Simulation summary

[r²SCAN+U shifted to the HSE06 gap] NiAl2GeO6 (space group R3): direct absorption edge (α = 1 μm⁻¹) = 5.56 eV, calculated onset energy in excess of the band gap E_g = 0.09 eV, direct absorption edge (α = 10 μm⁻¹) = 6.14 eV, absorption coefficient at 589 nm from direct transitions = 0.00 per μm, ideal solar cell efficiency η (thickness L = 0.5 μm, direct absorption) = 0.0 %
[r²SCAN shifted to the HSE06 gap] Na(C2H5O2N)(NO3) (space group Cc): direct absorption edge (α = 1 μm⁻¹) = 6.00 eV, calculated onset energy in excess of the band gap E_g = 0.62 eV, direct absorption edge (α = 10 μm⁻¹) = 6.93 eV, absorption coefficient at 589 nm from direct transitions = 0.00 per μm, ideal solar cell efficiency η (thickness L = 0.5 μm, direct absorption) = 0.0 %
[r²SCAN shifted to the HSE06 gap + SOC] K4NaI5 (space group R-3m, #166): direct absorption edge (α = 1 μm⁻¹) = 4.63 eV, calculated onset energy in excess of the band gap E_g = 0.02 eV, direct absorption edge (α = 10 μm⁻¹) = 5.69 eV, absorption coefficient at 589 nm from direct transitions = 0.00 per μm, ideal solar cell efficiency η (thickness L = 0.5 μm, direct absorption) = 0.0 %
[r²SCAN+rVV10 shifted to the HSE06 gap] Ga2HfBr4Cl2 (space group C2/m): direct absorption edge (α = 1 μm⁻¹) = 3.86 eV, calculated onset energy in excess of the band gap E_g = 0.32 eV, direct absorption edge (α = 10 μm⁻¹) = 4.04 eV, absorption coefficient at 589 nm from direct transitions = 0.00 per μm, ideal solar cell efficiency η (thickness L = 0.5 μm, direct absorption) = 0.2 %
[r²SCAN+rVV10 shifted to the HSE06 gap] Ba5SrS6 (space group C2/m): direct absorption edge (α = 1 μm⁻¹) = 3.30 eV, calculated onset energy in excess of the band gap E_g = 0.16 eV, direct absorption edge (α = 10 μm⁻¹) = 3.60 eV, absorption coefficient at 589 nm from direct transitions = 0.00 per μm, ideal solar cell efficiency η (thickness L = 0.5 μm, direct absorption) = 2.1 %
[r²SCAN+U shifted to the HSE06 gap] Ra2NiF6 (space group I4/mmm, #139): direct absorption edge (α = 1 μm⁻¹) = 6.19 eV, calculated onset energy in excess of the band gap E_g = 0.06 eV, direct absorption edge (α = 10 μm⁻¹) = 6.23 eV, absorption coefficient at 589 nm from direct transitions = 0.00 per μm, ideal solar cell efficiency η (thickness L = 0.5 μm, direct absorption) = 0.0 %
[r²SCAN+rVV10 shifted to the HSE06 gap] TlSrHoCl6 (space group P-31c, #163) (remark: 4f levels left out): direct absorption edge (α = 1 μm⁻¹) = 5.62 eV, calculated onset energy in excess of the band gap E_g = 0.21 eV, direct absorption edge (α = 10 μm⁻¹) = 5.83 eV, absorption coefficient at 589 nm from direct transitions = 0.00 per μm, ideal solar cell efficiency η (thickness L = 0.5 μm, direct absorption) = 0.0 %
[r²SCAN shifted to the HSE06 gap] calcium selenogallate (CaGa2Se4) (space group Fddd, #70): direct absorption edge (α = 1 μm⁻¹) = 3.36 eV, calculated onset energy in excess of the band gap E_g = 0.33 eV, direct absorption edge (α = 10 μm⁻¹) = 3.68 eV, absorption coefficient at 589 nm from direct transitions = 0.00 per μm, ideal solar cell efficiency η (thickness L = 0.5 μm, direct absorption) = 1.9 %
[r²SCAN shifted to the HSE06 gap] CdThV2O8 (space group I-4m2, #119): direct absorption edge (α = 1 μm⁻¹) = 4.77 eV, calculated onset energy in excess of the band gap E_g = 0.16 eV, direct absorption edge (α = 10 μm⁻¹) = 5.05 eV, absorption coefficient at 589 nm from direct transitions = 0.00 per μm, ideal solar cell efficiency η (thickness L = 0.5 μm, direct absorption) = 0.0 %
[r²SCAN+rVV10 shifted to the HSE06 gap] C2H12CuN8O8 (space group C2/c, #15): direct absorption edge (α = 1 μm⁻¹) = 3.12 eV, calculated onset energy in excess of the band gap E_g = 0.08 eV, direct absorption edge (α = 10 μm⁻¹) = 3.74 eV, absorption coefficient at 589 nm from direct transitions = 0.00 per μm, ideal solar cell efficiency η (thickness L = 0.5 μm, direct absorption) = 2.1 %
[r²SCAN shifted to the HSE06 gap] indium niobate (InNbO4) (space group Cmcm, #63): direct absorption edge (α = 1 μm⁻¹) = 5.61 eV, calculated onset energy in excess of the band gap E_g = 0.70 eV, direct absorption edge (α = 10 μm⁻¹) = 6.31 eV, absorption coefficient at 589 nm from direct transitions = 0.00 per μm, ideal solar cell efficiency η (thickness L = 0.5 μm, direct absorption) = 0.0 %
[r²SCAN+rVV10 shifted to the HSE06 gap] C17H13AgClN3S (space group P-1, #2): direct absorption edge (α = 1 μm⁻¹) = 3.75 eV, calculated onset energy in excess of the band gap E_g = 0.08 eV, direct absorption edge (α = 10 μm⁻¹) = 4.35 eV, absorption coefficient at 589 nm from direct transitions = 0.00 per μm, ideal solar cell efficiency η (thickness L = 0.5 μm, direct absorption) = 0.3 %
[r²SCAN+rVV10 shifted to the HSE06 gap] KErIn2Br6 (space group R3, #146) (remark: 4f levels left out): direct absorption edge (α = 1 μm⁻¹) = 4.17 eV, calculated onset energy in excess of the band gap E_g = 0.13 eV, direct absorption edge (α = 10 μm⁻¹) = 4.23 eV, absorption coefficient at 589 nm from direct transitions = 0.00 per μm, ideal solar cell efficiency η (thickness L = 0.5 μm, direct absorption) = 0.0 %
[r²SCAN+U shifted to the HSE06 gap] In2UBr2Cl4 (space group C2/m, #12): direct absorption edge (α = 1 μm⁻¹) = 3.14 eV, calculated onset energy in excess of the band gap E_g = 0.11 eV, direct absorption edge (α = 10 μm⁻¹) = 4.80 eV, absorption coefficient at 589 nm from direct transitions = 0.00 per μm, ideal solar cell efficiency η (thickness L = 0.5 μm, direct absorption) = 1.9 %
[r²SCAN shifted to the HSE06 gap] NaLiP2O6 (space group C2/c, #15): direct absorption edge (α = 1 μm⁻¹) = 8.04 eV, calculated onset energy in excess of the band gap E_g = 0.38 eV, direct absorption edge (α = 10 μm⁻¹) = 9.28 eV, absorption coefficient at 589 nm from direct transitions = 0.00 per μm, ideal solar cell efficiency η (thickness L = 0.5 μm, direct absorption) = 0.0 %
[r²SCAN+rVV10 shifted to the HSE06 gap] C15H12CoN6O3 (space group P-1, #2): direct absorption edge (α = 1 μm⁻¹) = 3.14 eV, calculated onset energy in excess of the band gap E_g = 0.06 eV, direct absorption edge (α = 10 μm⁻¹) = 4.83 eV, absorption coefficient at 589 nm from direct transitions = 0.00 per μm, ideal solar cell efficiency η (thickness L = 0.5 μm, direct absorption) = 2.7 %
[r²SCAN shifted to the HSE06 gap] GdYScSbO7 (space group Imma, #74): direct absorption edge (α = 1 μm⁻¹) = 5.15 eV, calculated onset energy in excess of the band gap E_g = 0.39 eV, direct absorption edge (α = 10 μm⁻¹) = 6.00 eV, absorption coefficient at 589 nm from direct transitions = 0.00 per μm, ideal solar cell efficiency η (thickness L = 0.5 μm, direct absorption) = 0.0 %
[r²SCAN shifted to the HSE06 gap + SOC] AuTaF6 (space group R-3): direct absorption edge (α = 1 μm⁻¹) = 3.69 eV, calculated onset energy in excess of the band gap E_g = 0.39 eV, direct absorption edge (α = 10 μm⁻¹) = 4.01 eV, absorption coefficient at 589 nm from direct transitions = 0.00 per μm, ideal solar cell efficiency η (thickness L = 0.5 μm, direct absorption) = 0.7 %
[r²SCAN+rVV10 shifted to the HSE06 gap] AmTe2O5Br (space group I4/mmm, #139): direct absorption edge (α = 1 μm⁻¹) = 3.15 eV, calculated onset energy in excess of the band gap E_g = 0.15 eV, direct absorption edge (α = 10 μm⁻¹) = 5.16 eV, absorption coefficient at 589 nm from direct transitions = 0.00 per μm, ideal solar cell efficiency η (thickness L = 0.5 μm, direct absorption) = 1.8 %
[r²SCAN shifted to the HSE06 gap + SOC] Ba3Pb2Cl10 (space group R-3m): direct absorption edge (α = 1 μm⁻¹) = 4.34 eV, calculated onset energy in excess of the band gap E_g = 0.37 eV, direct absorption edge (α = 10 μm⁻¹) = 4.51 eV, absorption coefficient at 589 nm from direct transitions = 0.00 per μm, ideal solar cell efficiency η (thickness L = 0.5 μm, direct absorption) = 0.0 %
[r²SCAN+rVV10 shifted to the HSE06 gap] Li2CaThCl8 (space group P-1, #2): direct absorption edge (α = 1 μm⁻¹) = 5.90 eV, calculated onset energy in excess of the band gap E_g = 0.23 eV, direct absorption edge (α = 10 μm⁻¹) = 6.29 eV, absorption coefficient at 589 nm from direct transitions = 0.00 per μm, ideal solar cell efficiency η (thickness L = 0.5 μm, direct absorption) = 0.0 %
[r²SCAN+rVV10 shifted to the HSE06 gap] BeSb2F12 (space group P1, #1): direct absorption edge (α = 1 μm⁻¹) = 7.09 eV, calculated onset energy in excess of the band gap E_g = 0.11 eV, direct absorption edge (α = 10 μm⁻¹) = 7.58 eV, absorption coefficient at 589 nm from direct transitions = 0.00 per μm, ideal solar cell efficiency η (thickness L = 0.5 μm, direct absorption) = 0.0 %
[r²SCAN+U+rVV10 shifted to the HSE06 gap] CsMnInCl4 (space group P21/m): direct absorption edge (α = 1 μm⁻¹) = 3.61 eV, calculated onset energy in excess of the band gap E_g = 0.01 eV, direct absorption edge (α = 10 μm⁻¹) = 3.71 eV, absorption coefficient at 589 nm from direct transitions = 0.00 per μm, ideal solar cell efficiency η (thickness L = 0.5 μm, direct absorption) = 0.9 %
[r²SCAN shifted to the HSE06 gap] Ca2BN2H (space group Pnma, #62): direct absorption edge (α = 1 μm⁻¹) = 4.66 eV, calculated onset energy in excess of the band gap E_g = 0.43 eV, direct absorption edge (α = 10 μm⁻¹) = 4.82 eV, absorption coefficient at 589 nm from direct transitions = 0.00 per μm, ideal solar cell efficiency η (thickness L = 0.5 μm, direct absorption) = 0.0 %